DFT results

Within vdW-DF3-opt1, the (0001) rhombohedral Ni₂Se₃ surface (space group R-3c) (13.0 Å thin film) is found to have an average DOS within approximately ±0.4 eV of the Fermi level of 0.616 states/eV per atom. Within TM, the point defect Nb(Hf) in AlB2-type hafnium diboride (sublattice concentration 1/8) is found to have an average DOS within approximately ±0.4 eV of the Fermi level of 0.140 states/eV per atom. Within DFT-PBEsol, the point defect Cr(Co) in L21 Co₂GeMn (sublattice concentration 1/16) (remark: doubtful) is found to have an average DOS within approximately ±0.4 eV of the Fermi level of 0.402 states/eV per atom, a spin polarisation in the vicinity of the Fermi level of 56.39 %, a net spin magnetization integrated over the cell of 37 μB and a maximum site-projected spin moment of 3.028 μB. Within DFT-r2SCAN, the point defect Sc(Y) in rhombohedral Au₄YZn₃ (space group R-3m) (sublattice concentration 1/4) is found to have an average DOS within approximately ±0.4 eV of the Fermi level of 0.353 states/eV per atom. Within r2SCAN-L, the point defect V(In)⁰ in tetragonal Au₄BiIn₂Sb (space group I4/mmm) (supercell size: 32 atoms) is found to have an average DOS within approximately ±0.4 eV of the Fermi level of 0.424 states/eV per atom. The point defect In(Sn) in monoclinic Pd₅Sn₂ (space group C2/c) (sublattice concentration 1/8) was studied in HISS, where its average DOS within approximately ±0.4 eV of the Fermi level equals 0.258 states/eV per atom. A neutral Ag interstitial in Mg2Au9Ag (space group P4/mmm) (48-atom cell) was studied in OFR2, where its average DOS within approximately ±0.4 eV of the Fermi level equals 0.294 states/eV per atom. Ta2Si (space group Pnma) was studied in DFT-r2SCAN, where its average DOS within approximately ±0.4 eV of the Fermi level equals 0.332 states/eV per atom. The point defect S(P) in orthorhombic AuPSr (space group Immm) (sublattice concentration 1/8) was studied in GAM, where its average DOS within approximately ±0.4 eV of the Fermi level equals 0.138 states/eV per atom. Au substituting for Ag (next to 8 Ag and 4 Sn) in Ag5Sn2 (space group P-1) (1 in 20) was studied in WC, where its average DOS within approximately ±0.4 eV of the Fermi level equals 0.310 states/eV per atom. orthorhombic Nb₂ReSe₈W (space group Pmm2) was studied in MS-B86bl, where its average DOS within approximately ±0.4 eV of the Fermi level equals 0.506 states/eV per atom, its spin polarisation in the vicinity of the Fermi level equals 0.99 % and its maximum site-projected spin moment equals 0.108 μB. Within DFT-r2SCAN, Zn substituting for Ag (next to 8 Ag and 4 Cu) in Ag4Cu (space group I4/mmm) (1 in 20) is found to have an average DOS within approximately ±0.4 eV of the Fermi level of 0.247 states/eV per atom. Within AM05, the point defect V(Al)⁰ (site 4 of 4) in monoclinic Al₅Fe (space group P2₁/m) (supercell size: 36 atoms) is found to have an average DOS within approximately ±0.4 eV of the Fermi level of 0.426 states/eV per atom. monoclinic S₃Se₂TaTeZr₂ (space group Cm) was studied in r2SCAN+D3(BJ), where its average DOS within approximately ±0.4 eV of the Fermi level equals 0.369 states/eV per atom, its GH equals 23.78 GPa, its Young's modulus (Voigt–Reuss–Hill average) equals 58.00 GPa, its formation energy referenced to the Cm phases of Zr₂TaSe₅Te and Zr₂TaS₅Te equals -5.108 meV atom⁻¹ and its Poisson's ratio (Voigt–Reuss–Hill average) equals 0.220. Within GAM, the point defect V(P)⁰ (site 2 of 4) in orthorhombic NbP₄Ta₃ (space group Pmm2) (supercell size: 32 atoms) is found to have an average DOS within approximately ±0.4 eV of the Fermi level of 0.292 states/eV per atom. Within DFT-r2SCAN, the point defect Zn(Fe) (next to 4 Fe and 4 Sn) in cubic Fe₃Sn (space group Fm-3m) (x_Zn = 4.17%) is found to have an average DOS within approximately ±0.4 eV of the Fermi level of 0.718 states/eV per atom, a spin polarisation in the vicinity of the Fermi level of -56.66 %, a net spin magnetization integrated over the cell of 58.02 μB and a maximum site-projected spin moment of 2.823 μB. Within r2SCAN+D3(BJ)-ATM, the point defect V(Ti)⁰ (13-fold site) in hexagonal CuGa₂Ti₆ (space group P-62m) (supercell size: 27 atoms) is found to have an average DOS within approximately ±0.4 eV of the Fermi level of 1.011 states/eV per atom. Within rMS-RPBEl, S substituting for N in CrWCN (space group P3m1) (1 in 9) is found to have an average DOS within approximately ±0.4 eV of the Fermi level of 0.534 states/eV per atom. Within HISS, Pb substituting for Cu in Pt7Cu (space group Fm-3m) (1 in 4) is found to have an average DOS within approximately ±0.4 eV of the Fermi level of 0.770 states/eV per atom. A neutral C vacancy in MgV4AlC2 (space group P-6m2) (32-atom cell) was studied in DFT-r2SCAN, where its average DOS within approximately ±0.4 eV of the Fermi level equals 0.713 states/eV per atom. Within AM05, the point defect Cu(Au)⁰ in tetragonal AuCu₃Zn₄ (space group P4/mmm) (supercell size: 32 atoms) is found to have an average DOS within approximately ±0.4 eV of the Fermi level of 0.254 states/eV per atom. Within DFT-PBEsol, the point defect Pt(Ni)⁰ in hexagonal BaNi₂Pt₃ (space group P6/mmm) (supercell size: 36 atoms) is found to have an average DOS within approximately ±0.4 eV of the Fermi level of 1.001 states/eV per atom. Within DFT-r2SCAN, the point defect K(Sr) in trigonal Ba₃In₄Sr₂ (space group P-3m1) (sublattice concentration 1/8) is found to have an average DOS within approximately ±0.4 eV of the Fermi level of 0.735 states/eV per atom. Within DFT-r2SCAN, the point defect V(As)⁰ (site 1 of 2) in monoclinic As₂BiLa₄Te (space group P2/m) (supercell size: 32 atoms) is found to have an average DOS within approximately ±0.4 eV of the Fermi level of 0.406 states/eV per atom.